| Compound | Symmetry | Case | Method | Remark | Result |
|---|---|---|---|---|---|
| Ta | Im-3m | Ru migration by the interstitial mechanism | optB86b-vdW on r2SCAN geometries | not checked against measurements; a lower path may be missing | solution energy at the highest saddle (against bulk Ru) 3.54 eV |
| WSi2 | I4/mmm | diffusion of interstitial nickel | DFT (r2SCAN) | not checked against measurements; may not be converged with the cell's size; a lower path may be missing | solution energy at the highest saddle (against bulk Ni) 5.73 eV |
| MoSi2 | I4/mmm | diffusion of interstitial sodium | optB86b-vdW on r2SCAN geometries | not checked against measurements; may not be converged with the cell's size | solution energy at the highest saddle (against bulk Na) 9.13 eV |
| Zr | P63/mmc | Si migration by the interstitial mechanism | PBEsol on r2SCAN geometries | not checked against measurements | solution energy at the highest saddle (against bulk Si) 0.63 eV |
| ZrB2 | P6/mmm | diffusion of interstitial ruthenium | RPBE on r2SCAN geometries | not checked against measurements; may not be converged with the cell's size | solution energy at the highest saddle (against bulk Ru) 10.90 eV |